formula & symmetry & system & method & remark & result \\
\hline
CuCo & P-3m1, #164 & - & EAM (force field) & - & elastic constant C44 47.46 GPa \\
Al5P2As3 & Imm2 & - & GGA-PBEsol & - & formation energy -0.49 eV/atom \\
InAg3 & - & (111) thin film, ≈10 Å thick, In → Bi substitution at the outermost In sites & GGA-PBEsol & doubtful & work function 4.24 eV \\
(110)-oriented zinc-blende CdTe surface & - & film thickness 9.3 Å & RPBE & doubtful: it includes the strain energy of another functional's geometry & surface energy 0.12 J/m2 \\
C54 TiSi2 & Fddd & (001) surface, 8.6 Å film & MACE-MPA-0 (machine-learned potential) & - & surface energy 1.75 J/m2 \\
SnSi4C3Ge2 & R3m, #160 & - & SevenNet-0 (machine-learned potential) & - & volume 15.4 Å³/atom \\
(110)-oriented rock-salt ZnO surface & - & film thickness 6.1 Å & GGA-PBE & - & surface energy 1.29 J/m2 \\
Bi2O2Te & - & (101) thin film, ~8 Å thick, indexed on the ordered crystal's axes, outermost Bi replaced by Sb & r2SCAN+D3(BJ) & - & electron affinity 3.75 eV \\
MoZr3Hf2N6 & Pm, #6 & neutral interstitial oxygen, periodic cell with 24 atoms & GGA-PBEsol & - & density of states within about 0.4 eV of the Fermi level 0.296 states/eV per atom \\
(001)-oriented Nb5Sb4 surface & I4/m, #87 & film thickness 3.6 Å & GGA-PBEsol & - & density of states within about 0.2 eV of the Fermi level 0.903 states/eV per atom \\
ReSTe & I-4m2, #119 & neutral rhenium-on-sulfur antisite, periodic cell with 24 atoms & GGA-PBEsol & doubtful: the moment doesn't fit the electron count, so bands are partly filled on this k-mesh & net spin moment of the cell 2.666 μB; largest spin moment on one atom 1.817 μB \\
GaIn3Pt2 & P-4m2, #115 & neutral indium vacancy defect (site 2 of 3), 24-atom supercell, referenced to the pure elements & GGA-PBE & - & formation energy 1.35 eV \\
(010)-oriented monoclinic NbTe2 surface & C2/m, #12 & film thickness 3.6 Å & rev-vdW-DF2 & doubtful: it includes the strain energy of another functional's geometry & surface energy 0.57 J/m2 \\
Th4AsP3Te4 & I-42m, #121 & - & GGA-PBEsol & - & volume 25.6 Å³/atom \\
wurtzite SiC & - & boron at the carbon position, (0001)-oriented, in-plane biaxial strain of +1.5%, 1 of 18 sites doped & GGA-PBE & - & substitution energy 2.08 eV \\
Ge3Sn3N8 & P-6, #174 & - & r²SCAN & doubtful & hole mass (harmonic mean over directions) 1.746 m_e \\